{"compound": "BeIn2GeN4", "space_group": "Pmn21", "method": "r2SCAN+rVV10", "bulk modulus [GPa]": 166}